HSE06-D3(BJ)//r2SCAN+rVV10 run on (10-10) surface of LaCl3, ligand transfer Cl* + HI → I* + HCl, which hands I to a top La atom (originally bonded to 8 Cl), 1.96 nm^2 surface supercell (remark: r2SCAN+rVV10 missed its lab check on barriers; a lower path may exist; the saddle covers only part of the step; the saddle may be that of another motion) finished: activation energy from the adsorbed state = 0.69 eV, E_TS − E_separated reactants = 0.17 eV, reverse barrier from the adsorbed products = 0.55 eV, overall activation energy with desorption included, taken as the largest climb from any state to a later one = 0.69 eV
r2SCAN+rVV10 run on bare α-quartz SiO2(0001), closed by siloxane bridges, reaction NH3 → NH2* + H* (dissociative adsorption), 1.44 nm² cell (remark: this method missed its lab check on barriers; another bond may react more easily; may be largely strain; the saddle may be that of another motion) finished: activation energy from the adsorbed state = 2.27 eV, barrier height measured from the separated reactants = 2.06 eV, reverse barrier = 0.39 eV, effective barrier (largest climb from any state to a later one along the reaction path) = 2.27 eV
r2SCAN+rVV10 run on 1L MoS2 with a top-layer S vacancy concentration of 1/16, etch step CH3F(g) → CH3 (near the surface, with no covalent bond to it) + F (on 2 Mo) (CH3F breaking its C-F bond), supercell cross-section 1.40 nm² (remark: not checked against measurements) finished: activation energy from the adsorbed state = 0.96 eV, energy of the transition state with respect to the infinitely separated reactants = 0.71 eV, reverse barrier = 0.57 eV, effective barrier (largest energy rise from an earlier to a later state along the pathway) = 0.96 eV
r2SCAN+rVV10 run on amorphous organosilicate dielectric (SiCOH) averaging 0.33 methyl groups per silicon atom (simulated as Si30C10O55H30), reaction Si-O + CH3OH → Si-OCH3 + H-O of one molecule with one Si-O bond, for the bond with the lowest-energy transition state found (remark: barely checked against measurements; the glass is a bond-switching model; probably about 0.2 eV too low, to judge by coupled cluster on molecules) finished: transition-state energy above the molecule's lowest state beside the bond = 0.85 eV
HSE06-D3(BJ)//r2SCAN+rVV10 run on β-ZrF4(100) with one added ZrF4 unit, ligand transfer F* + TiCl4 → Cl* + TiFCl3, which hands Cl to the added Zr atom (originally bonded to 6 F), 1.54 nm^2 surface supercell (remark: r2SCAN+rVV10 missed its lab check on barriers; a higher saddle may lie on the way; a lower path may exist; the saddle may be that of another motion) finished: activation energy from the adsorbed state = 0.17 eV, E_TS − E_separated reactants = -0.83 eV
r2SCAN+rVV10 run on (0001) face of beta-Si3N4 carrying 6.0 NH2 and 6.0 NH groups per square nanometer, etch step (*N)2(*NH)Si(CF3) + HF(g) + H2O(g) → (*N)2SiF(CF3) + *NH2 + H2O(g) (HF breaking the Si-N back bond (to *NH), with H2O as the proton's relay), supercell cross-section 1.50 nm² (remark: this method missed its lab check on barriers; a lower path may exist; a proton is already shared or passed in the adsorbed state; the path runs on past a lower adduct) finished: activation energy from the adsorbed state = 2.27 eV, effective barrier (largest energy rise from an earlier to a later state along the pathway, including desorption) = 2.68 eV
HSE06-D3(BJ)//r2SCAN+rVV10 with a CCSD(T) cluster correction run on Si(110) with a monolayer of H (one on each outermost Si atom), etch step (*Si)(*SiH)2Si(CH3) + H2O(g) → (*Si)(*SiH)Si(CH3)(OH) + *SiH2 (H2O breaking the Si-Si chain bond), supercell cross-section 1.25 nm² (remark: r2SCAN+rVV10 missed its lab check on barriers) finished: activation energy from the adsorbed state = 2.84 eV, energy of the transition state with respect to the infinitely separated reactants = 2.69 eV, reverse barrier = 1.99 eV
HSE06-D3(BJ)//r2SCAN+rVV10 run on hydroxylated hexagonal La2O3(0001), with 10.0 OH per nm², reaction OH* + NH3 → NH2* + H2O (surface group's replacement), 1.20 nm² cell (remark: not checked against measurements; a higher saddle may lie on the way; a lower path may exist; the product isn't quite the equation's; the saddle covers only a later part of the step) finished: activation energy from the adsorbed state = 1.31 eV, E_TS − E(separated reactants) = 0.71 eV
rev-vdW-DF2//r2SCAN+rVV10 run on bare Cu2O(111), reaction ZnEt2 → ZnEt* + Et* (dissociative adsorption), 1.24 nm² cell (remark: r2SCAN+rVV10 missed its lab check on barriers; the reference surface relaxed to a lower form) finished: activation energy from the adsorbed state = 0.46 eV, barrier height measured from the separated reactants = -1.03 eV, reverse barrier = 0.13 eV
rev-vdW-DF2//r2SCAN+rVV10 run on otherwise H-passivated Ge(110) surface, reaction SiF4(g) → SiF3* + F* (dissociative adsorption) at two bonded surface atoms (bare Ge and bare Ge), periodic surface cell, 1.36 nm² (remark: r2SCAN+rVV10 missed its lab check on barriers; a higher saddle may lie on the way) finished: activation energy from the adsorbed state = 0.87 eV, E_TS − E(separated reactants) = 0.70 eV, reverse barrier = 0.97 eV, overall reaction barrier, maximum energy rise from any state to a subsequent state = 0.87 eV
r2SCAN+rVV10 run on GaN(0001), with three Cl for every four top Ga atoms, etch step *GaCl2 + HCl(g) → *GaCl2-Cl + H (on 1 N), where Cl is shared with Ga and Ga (HCl splitting its H-Cl bond), 1.05 nm² cell (remark: not checked against measurements; a higher saddle may lie on the way; a lower path may exist; the polar slab has an unscreened field; the saddle covers only a later part of the step) finished: activation energy from the adsorbed state = 2.02 eV, E_TS − E_separated reactants = 1.82 eV, overall activation energy, taken as the largest climb from any state to a later one = 2.02 eV
r2SCAN+rVV10 run on bare Al(111) surface, reaction AlCl3 → AlCl2* + Cl* (dissociative adsorption), periodic surface cell, 1.10 nm² (remark: this method missed its lab check on barriers) finished: activation energy from the adsorbed state = 0.43 eV, E_TS − E(separated reactants) = -0.77 eV, reverse barrier = 0.03 eV
r2SCAN+rVV10 run on bare Co(0001) surface, reaction TiCl3* → TiCl2* + Cl* (further dissociation; following TiCl4 → TiCl3* + Cl*; the grafted Ti is bonded to seven Co of the surface), periodic surface cell, 0.84 nm² (remark: not checked against measurements) finished: E_a = 0.49 eV, reverse barrier = 0.15 eV
HSE06-D3(BJ)//r2SCAN+rVV10 with a CCSD(T) cluster correction run on otherwise H-covered Si(001)-2×1 with rebonded SB steps, reaction CH3* + H* → CH4(g) (recombinative desorption) at two neighbouring rebonded atoms at a step's foot (Si-CH3 and Ge-H), 4.73 nm² cell (remark: r2SCAN+rVV10 missed its lab check on barriers; a state with two lone dangling bonds may have a lower, spin-polarized form) finished: E_a = 3.03 eV
RPBE//r2SCAN+rVV10 run on hydroxylated α-Al2O3(0001) with 15.3 bridging OH per nm², reaction O-H* + O-Y(OH)2* → (O)2Y(OH)* + H2O (condensation; following O-H* + YCp3 → O-Y(C5H5)2* + CpH and then O-Y(C5H5)2* + H2O → O-Y(C5H5)(OH)* + CpH and then O-Y(C5H5)(OH)* + H2O → O-Y(OH)2* + CpH; the grafted Y is bonded to one O and two OH of the surface), slab area 1.37 nm² per cell (remark: not checked against measurements) finished: E_a = 0.67 eV, reverse barrier from the adsorbed products = 0.04 eV, effective barrier with desorption included (largest climb from any state to a later one along the reaction path) = 0.98 eV
HSE06-D3(BJ)//r2SCAN+rVV10 run on clean monoclinic ZrO2(-111), reaction Ti(NMe2)4 → Ti(NMe2)3* + NMe2* (dissociative adsorption), slab area 1.33 nm² per cell (remark: r2SCAN+rVV10 missed its lab check on barriers; a higher saddle may lie on the way) finished: activation energy from the adsorbed state = 0.80 eV, barrier height measured from the separated reactants = -2.43 eV, reverse barrier = 0.10 eV, effective barrier (largest climb from any state to a later one along the reaction path) = 0.80 eV
r2SCAN+rVV10 run on fluorinated anatase TiO2(101) with terminal F at 5.2 per nm² and bridging F at 5.2 per nm², etch step *TiF2 + HF(g) → *TiF2-F + H (on 1 O) (HF splitting its H-F bond), supercell cross-section 1.16 nm² (remark: not checked against measurements) finished: activation energy from the adsorbed state = 1.07 eV, energy of the transition state with respect to the infinitely separated reactants = 0.80 eV, reverse barrier = 0.40 eV
PBE0-D3(BJ) on r2SCAN+rVV10 geometries run on silicon-rich hydrogenated amorphous silicon nitride (SiN:H) with 13% H (modelled as Si52N56H16), reaction Si-H + NH3 → Si-NH2 + H2 of one molecule with one Si-H bond, at the bond with the lowest transition state found (remark: barely checked against measurements; the glass is a bond-switching model; probably about 0.2 eV too low, to judge by coupled cluster on molecules) finished: transition-state energy above the molecule's lowest state beside the bond = 1.19 eV
HSE06-D3(BJ)//r2SCAN+rVV10 run on otherwise H-passivated Ge(110) surface, reaction Cl* + H* → HCl(g) (recombinative desorption) at two top atoms that face each other across a trough (Ge-Cl and Sn-H), periodic surface cell, 1.36 nm² (remark: r2SCAN+rVV10 missed its lab check on barriers; no saddle was found) finished: E_a = 2.15 eV
r2SCAN+rVV10 run on hydroxylated bixbyite In2O3(111) with 3.4 bridging OH/nm², reaction O-H* + SnMe(NMe2)3 → O-SnMe(NMe2)2* + HNMe2 (first ligand exchange), periodic surface cell, 1.78 nm² (remark: this method missed its lab check on barriers; a barrierless path may exist; the saddle may be that of another motion) finished: energy barrier measured from an intermediate = 0.12 eV, E_TS − E(separated reactants) = -1.66 eV, reverse barrier from the adsorbed products = 0.47 eV
rev-vdW-DF2//r2SCAN+rVV10 run on non-crystalline Si2N2O with functional groups at areal densities of 1.7 nm⁻² (NH2), 3.4 nm⁻² (OH) and 3.4 nm⁻² (NH), etch step (*NH)2(*O)Si(OH) + HF(g) → (*NH)2SiF(OH) + *OH (HF breaking the Si-O back bond), at the Si atom initially bonded to two O (1.62, 1.66 Å) and two N (1.70, 1.73 Å), 1.66 Å bond cleaved, 1.18 nm² surface cell (remark: r2SCAN+rVV10 missed its lab check on barriers; a higher saddle may lie on the way; its edge-sharing tetrahedra may be unusually reactive; one patch of a glass that a learned potential made; one site of one small amorphous model; the surface is metastable, as it has a lower form) finished: activation energy from the adsorbed state = 1.73 eV, energy of the transition state with respect to the infinitely separated reactants = 0.87 eV
RPBE//r2SCAN+rVV10 run on hydroxylated monoclinic HfO2(-111), with 2.3 terminal OH and 2.3 bridging OH per nm², reaction O-H* + SiH3Me → O-SiH2Me* + H2 (first ligand exchange), 1.31 nm² cell (remark: r2SCAN+rVV10 missed its lab check on barriers) finished: activation energy from the adsorbed state = 0.79 eV, barrier height measured from the separated reactants = 1.00 eV, reverse barrier from the adsorbed products = 1.42 eV, effective barrier with desorption included (largest climb from any state to a later one along the reaction path) = 1.00 eV
rev-vdW-DF2//r2SCAN+rVV10 run on otherwise clean GaSb(110), reaction CH3* + H* → CH4(g) (recombinative desorption) at two bonded surface atoms (Ga-CH3 and Sb-H), 1.58 nm² cell (remark: r2SCAN+rVV10 missed its lab check on barriers) finished: E_a = 1.25 eV, reverse barrier from the adsorbed products = 1.87 eV
rev-vdW-DF2 on r2SCAN+rVV10 geometries run on non-crystalline SiOCN with 11 atom % H (represented by Si40O40N18C10H14), reaction Si-O + CH3OH → Si-OCH3 + H-O of one molecule with one Si-O bond, for the bond with the lowest-energy transition state found (remark: barely checked against measurements; the glass is a bond-switching model; probably about 0.2 eV too low, to judge by coupled cluster on molecules) finished: transition-state energy above the molecule's lowest state beside the bond = 0.81 eV